DFT results

Within r2SCAN+rVV10, monoclinic BaAl2Sb4 (100) [C2/m, monoclinic] (remark: may be polar) is found to have a surface energy γ of 0.63 J/m2. cubic FeS2 (110) (nonmagnetic calculation) was studied in r2SCAN, where its surface energy γ equals 1.62 J/m2. orthorhombic Cs3TaTe4 (101) [Pnma, orthorhombic] was studied in r2SCAN+rVV10, where its surface energy γ equals 0.26 J/m2. orthorhombic GdLu3O6 (011) [Ibca, orthorhombic] was studied in r2SCAN, where its surface energy γ equals 1.39 J/m2. orthorhombic Ba3Ti2O7 (100) [Fmm2, orthorhombic] was studied in r2SCAN, where its surface energy γ equals 0.42 J/m2. hexagonal Na6ZnO4 (11-20) [P6_3mc, hexagonal] was studied in r2SCAN, where its surface energy γ equals 0.61 J/m2. Within r2SCAN, tetragonal Nb2RhB2 (111) [P4/mnc, tetragonal] is found to have a surface energy γ of 2.83 J/m2. Within r2SCAN, orthorhombic BeGaBO4 (011) [I2_12_12_1, orthorhombic] (remark: may be polar) is found to have a surface energy γ of 2.34 J/m2. Within r2SCAN+rVV10, tetragonal Ca8GeSb (101) [P4mm, tetragonal] is found to have a surface energy γ of 0.58 J/m2. Within r2SCAN, rhombohedral KIO3 (11-20) [R3c, rhombohedral] is found to have a surface energy γ of 0.26 J/m2. trigonal Sc4Hf2Tc3Al3 (01-11) [P-3m1, trigonal] was studied in r2SCAN, where its surface energy γ equals 1.96 J/m2. cubic AgCd3 (211) [Pm-3m, cubic] was studied in r2SCAN (remark: perhaps lowered by a distortion), where its surface energy γ equals 0.54 J/m2. tetragonal Mn5SiB2 (213) [I4/mcm, tetragonal] was studied in r2SCAN, where its surface energy γ equals 2.32 J/m2. Within r2SCAN, monoclinic Sr5Ge2N6 (11-1) [C2/c, monoclinic] is found to have a surface energy γ of 0.86 J/m2. tetragonal HfSiAs (001) [P4/nmm, tetragonal] was studied in r2SCAN, where its surface energy γ equals 0.82 J/m2. tetragonal Fe2NiPd (111) [P4/mmm, tetragonal] was studied in r2SCAN, where its surface energy γ equals 2.03 J/m2. Within r2SCAN, tetragonal ordered Sn0.5Ge0.25Si0.25 (102) [I-42d, tetragonal] is found to have a surface energy γ of 0.95 J/m2. Within r2SCAN, the (101) surface of V2O5 [Ama2] is found to have a surface energy γ of 0.31 J/m2. triclinic MgRu2O8 (112) [P1, triclinic] was studied in r2SCAN+rVV10 (remark: perhaps lowered by a distortion), where its surface energy γ equals 0.35 J/m2. Within r2SCAN, cubic Ag (111) [Fm-3m, cubic] is found to have a surface energy γ of 0.91 J/m2. In the lab, Ag (Fm-3m) shows a mean surface energy of 1.12 J/m² (at the melting point). Within PBEsol, hexagonal ordered Hf0.5Zr0.5Be2 (10-12) [P6/mmm, hexagonal] is found to have a surface energy γ of 2.06 J/m2. tetragonal Li2WSiN4 (101) [I-4, tetragonal] was studied in r2SCAN, where its surface energy γ equals 1.51 J/m2. The (11-21) surface of La3PdGa3Si2 [P-62m] was studied in r2SCAN, where its surface energy γ equals 1.01 J/m2. Within r2SCAN+rVV10, orthorhombic CuC2N3 (130) [Cmcm, orthorhombic] (remark: perhaps lowered by a distortion) is found to have a surface energy γ of 0.19 J/m2. tetragonal TlAuGeTe3 (210) [P4/mcc, tetragonal] was studied in r2SCAN, where its surface energy γ equals 0.17 J/m2. Within r2SCAN, monoclinic Ca2YC6 (112) [C2/m, monoclinic] is found to have a surface energy γ of 0.58 J/m2. Within r2SCAN, triclinic ordered Zn6Ga0.5Al1.5Sb4Te5 (100) [P1, triclinic] is found to have a surface energy γ of 0.65 J/m2. Within r2SCAN, the (111) surface of FeCoNi2 [P4/mmm] is found to have a surface energy γ of 2.38 J/m2. The (001) surface of Nb5TcNi2B6 [Cm] (no spin) was studied in PBEsol, where its surface energy γ equals 3.37 J/m2. Within r2SCAN, tetragonal ordered Mg0.5Hg0.25Cd0.25S (101) [I-42m, tetragonal] is found to have a surface energy γ of 0.65 J/m2. Within r2SCAN+rVV10, rhombohedral TlYSe2 (0001) [R-3m, rhombohedral] is found to have a surface energy γ of 0.33 J/m2. Within r2SCAN, orthorhombic Mg2AlSbN4 (230) [Pmn2_1, orthorhombic] is found to have a surface energy γ of 1.60 J/m2.